We ran DFT (LDA) on a neutral F interstitial in RbNaHgF6 (space group P312) (27-atom cell) (remark: doubtful: the average over energy may be far from the value at the Fermi level itself, and can even change the other way) and found that its electronic DOS in a window of about ±0.4 eV centered on the Fermi energy is 0.484 states/eV per atom.
We ran HISS on CoPtNi2Al2 (space group P4mm, tetragonal) and found that its electronic DOS in a window of about ±0.4 eV centered on the Fermi energy is 0.281 states/eV per atom, its spin polarization near the Fermi level is -1.35 % and its max. atomic spin moment m_s is 1.940 μB.
We ran DFT (LDA) on a neutral In vacancy (next to 12 Cu and 4 In) in Cu8In3Sn (space group P3m1) (36-atom cell) and found that its electronic DOS in a window of about ±0.4 eV centered on the Fermi energy is 0.292 states/eV per atom.
When substitutional Sb on the P site (Sb_{P}) (next to 3 Mo and 3 Ta) in ordered Ta0.5Nb0.5Mo2P3 (space group P-6m2, hexagonal) (1/18 substitution) is calculated with DFT (PBEsol), the electronic DOS in a window of about ±0.4 eV centered on the Fermi energy is 0.443 states/eV per atom.
We ran r2SCAN+SOC on substitutional Pd on the Pt site (Pd_{Pt}) in Ru2PtCuAl2 (space group P4/mmm, tetragonal) (1/4 substitution) and found that its electronic DOS in a window of about ±0.4 eV centered on the Fermi energy is 0.788 states/eV per atom.
When a neutral Ti-on-Zr antisite (site 2 of 2) in Zr2Ti2CrN5 (space group R3m) (40-atom cell) is calculated with DFT (r2SCAN), the electronic DOS in a window of about ±0.4 eV centered on the Fermi energy is 0.348 states/eV per atom, the spin polarization near the Fermi level is -8.06 %, the total spin moment per cell is 9.296 μB and the max. atomic spin moment m_s is 2.437 μB.
When a neutral missing Al atom (v_{Al}) (next to 8 Cu and 4 Ti) in TiCu4ZnAl2 (space group P4/mmm, tetragonal) (simulation box of 32 atoms) is calculated with DFT (PBEsol), the electronic DOS in a window of about ±0.4 eV centered on the Fermi energy is 0.475 states/eV per atom.
When substitutional Bi on the Si site (Bi_{Si}) in La4SiAs2Se (space group P2/m, monoclinic) (1/4 substitution) is calculated with HSE12 (remark: doubtful: the average over energy may be far from the value at the Fermi level itself, and can even change the other way), the electronic DOS in a window of about ±0.4 eV centered on the Fermi energy is 0.138 states/eV per atom.
We ran r2SCAN+D3(BJ) on ordered Al3Te2.5Se1.5 (space group Pm, monoclinic) and found that its electronic DOS in a window of about ±0.4 eV centered on the Fermi energy is 0.182 states/eV per atom.
When BaMg5Ni2 (space group C2/m, monoclinic) is calculated with DFT (PBEsol), the electronic DOS in a window of about ±0.4 eV centered on the Fermi energy is 0.596 states/eV per atom.
We ran r2SCAN+rVV10+SOC on substitutional Pt on the Cu site (Pt_{Cu}) (site 1 of 2) in NiCu6Zn (space group P4/mmm, tetragonal) (1/24 substitution) and found that its electronic DOS in a window of about ±0.4 eV centered on the Fermi energy is 0.376 states/eV per atom.
We ran DFT (r2SCAN) on a neutral missing Mo atom (v_{Mo}) (next to 12 Fe, 3 Mo and 1 W) in ordered W0.25Mo0.75Fe2 (space group P3m1, trigonal) (simulation box of 36 atoms) and found that its electronic DOS in a window of about ±0.4 eV centered on the Fermi energy is 0.775 states/eV per atom, its spin polarization near the Fermi level is -1.30 %, its total spin moment per cell is 60.55 μB and its max. atomic spin moment m_s is 2.741 μB.